First-principles data

ThTl3 [Pm-3m, No. 221], (111) slab, film thickness 11.0 Å by r²SCAN+SOC (remark: doubtful) → density of electronic states g(E) within roughly 0.2 eV on either side of the Fermi level 0.406 states/eV per atom
HfTa2O6 [P-3m1, No. 164], (10-10) slab, film thickness 12.6 Å by r²SCAN → density of electronic states g(E) within roughly 0.2 eV on either side of the Fermi level 0.355 states/eV per atom
NbBiCl [P3m1, No. 156], ultrathin sheet, 3-layer stack by LDA (remark: doubtful: the differences between the cells may be largely numerical noise or rounding) → density of electronic states g(E) within roughly 0.2 eV on either side of the Fermi level 0.570 states/eV per atom
TiO2, (110) film, about 13 Å thick, with Se for the outermost O by WC (remark: doubtful) → density of electronic states g(E) within roughly 0.2 eV on either side of the Fermi level 0.209 states/eV per atom
NbTiGe2 [Cmmm] by r²SCAN → density of electronic states g(E) within roughly 0.2 eV on either side of the Fermi level 0.498 states/eV per atom
In2Bi [P-6m2, No. 187], (11-20) slab, film thickness 13.6 Å by GGA-PBEsol → density of electronic states g(E) within roughly 0.2 eV on either side of the Fermi level 0.516 states/eV per atom
NiSi2 [Fm-3m], (111) surface, 12.4 Å film by GGA-PBE → density of electronic states g(E) within roughly 0.2 eV on either side of the Fermi level 0.305 states/eV per atom
ordered Ta0.5Nb0.5N [Imm2, No. 44], (100) slab, film thickness 8.7 Å by r²SCAN → density of electronic states g(E) within roughly 0.2 eV on either side of the Fermi level 0.482 states/eV per atom
ordered GaP0.5Sb0.5 [P3m1, No. 156] by r²SCAN+D3(BJ) → density of electronic states g(E) within roughly 0.2 eV on either side of the Fermi level 0.031 states/eV per atom
ThCr2Si2-type BaPd2As2, (100) slab, film thickness 9.0 Å by PW91 (remark: doubtful) → density of electronic states g(E) within roughly 0.2 eV on either side of the Fermi level 0.451 states/eV per atom
rutile-type ruthenium dioxide by GGA-PBE → density of electronic states g(E) within roughly 0.2 eV on either side of the Fermi level 0.596 states/eV per atom
RuB2 [Pmmn], (100) surface, 4.3 Å film by LDA → density of electronic states g(E) within roughly 0.2 eV on either side of the Fermi level 0.444 states/eV per atom
TaTiSi2, (100) thin film, ~10 Å thick, indexed on the ordered crystal's axes, outermost Ti replaced by Zr by PBE+rVV10L → density of electronic states g(E) within roughly 0.2 eV on either side of the Fermi level 0.570 states/eV per atom
MoAs2 (molybdenum diarsenide) [C2/m, No. 12], (100) slab, film thickness 3.9 Å by LDA → density of electronic states g(E) within roughly 0.2 eV on either side of the Fermi level 0.707 states/eV per atom
Ca2N (dicalcium nitride) [R-3m, No. 166], (11-20) slab, film thickness 5.3 Å by GGA-PBEsol → density of electronic states g(E) within roughly 0.2 eV on either side of the Fermi level 0.620 states/eV per atom
Zr2PtNi [Amm2, No. 38], (010) slab, film thickness 6.7 Å by vdW-DF-cx → density of electronic states g(E) within roughly 0.2 eV on either side of the Fermi level 0.888 states/eV per atom